{"formula": "MnLiAs", "sg": "#129", "xc": "r2SCAN linear response", "paramagnetic Curie temperature θ_p from linear-response theory [K]": -3228}
{"formula": "Ga2IrO6", "sg": "C2", "case": "transition: Néel", "xc": "r2SCAN linear response", "paramagnetic Curie temperature θ_p from linear-response theory [K]": -352}
{"formula": "Fe2O3", "sg": "C2/m", "xc": "r2SCAN linear response", "paramagnetic Curie temperature θ_p from linear-response theory [K]": -1378, "T_C^MFA (linear response) [K]": 1307, "D_sw (linear response) [meV Å²]": 960, "experimental value": "Fe2O3 (α, R-3c): Curie-Weiss temperature -2940 K (from susceptibility well above the Néel temperature)"}
{"formula": "KFe5O8", "sg": "P4332", "xc": "r2SCAN linear response", "paramagnetic Curie temperature θ_p from linear-response theory [K]": -1175, "T_C^MFA (linear response) [K]": 1274, "D_sw (linear response) [meV Å²]": 1252}
{"formula": "VNdSbO", "sg": "#129", "xc": "r2SCAN linear response", "paramagnetic Curie temperature θ_p from linear-response theory [K]": -622}
{"formula": "Tc2MnCaO6", "sg": "#137", "xc": "r2SCAN linear response", "paramagnetic Curie temperature θ_p from linear-response theory [K]": -611}
{"formula": "Mn11As4Te5", "sg": "#67", "xc": "r2SCAN linear response", "paramagnetic Curie temperature θ_p from linear-response theory [K]": -2205, "linear-response MFA antiferromagnetic transition temperature T_N [K]": 1225}